First-principles data

Formula	Space group	Functional	Result	measured
Li2BC3	P6/mmm, No. 191	DFT-PBE	mass density 2.34 g cm⁻³; energy relative to competing phases 29 meV atom⁻¹; atomization energy per atom 5.67 eV/atom; Fermi-level density of states 0.13 per eV per atom	-
Na3BaMnO5	P1, No. 1	DFT (r2SCAN)	mass density 4.03 g cm⁻³; atomization energy per atom 4.22 eV/atom	-
yttrium monobromide	R-3m, No. 166	r2SCAN+rVV10	mass density 4.61 g cm⁻³; atomization energy per atom 4.38 eV/atom	-
Rb2SnTeO6	P-31c, No. 163	r2SCAN+rVV10	mass density 5.21 g cm⁻³; energy relative to competing phases -4 meV atom⁻¹; atomization energy per atom 4.16 eV/atom	-
ThCl2F2	Cmcm	r2SCAN+rVV10	mass density 5.94 g cm⁻³; atomization energy per atom 5.67 eV/atom	-
Ba3Zr2O5(O2)2	Cmce	r2SCAN+rVV10	mass density 6.00 g cm⁻³; energy relative to competing phases 83 meV atom⁻¹; atomization energy per atom 6.17 eV/atom	-
rhombohedral lanthanum ferrite	-	r2SCAN+U	mass density 6.63 g cm⁻³; energy relative to competing phases 6 meV atom⁻¹	LaFeO3 (orthorhombic perovskite, Pbnm, Pnma): density 6.705 g/cm³ (powder, XRD Rietveld refinement)
Rh3Te4	Fd-3m	DFT-PBE	mass density 8.07 g cm⁻³; energy relative to competing phases 19 meV atom⁻¹; atomization energy per atom 4.18 eV/atom; Fermi-level density of states 0.68 per eV per atom	-
LuMn5Te8	P3m1	r2SCAN+rVV10	mass density 6.53 g cm⁻³; energy relative to competing phases 45 meV atom⁻¹; atomization energy per atom 3.64 eV/atom	-
Na2PO3	P-31m	r2SCAN+rVV10	mass density 2.95 g cm⁻³; energy relative to competing phases 1 meV atom⁻¹; atomization energy per atom 4.74 eV/atom	-
CrSBr	Pmmn	DFT (r2SCAN)	mass density 3.86 g cm⁻³; energy relative to competing phases -13 meV atom⁻¹; atomization energy per atom 3.67 eV/atom	density 4.148 g/cm³ (single crystal, 100 K, single-crystal XRD)
CsGeBr2Cl	Pmn21	r2SCAN+rVV10	mass density 3.91 g cm⁻³; energy relative to competing phases -3 meV atom⁻¹; atomization energy per atom 3.16 eV/atom	-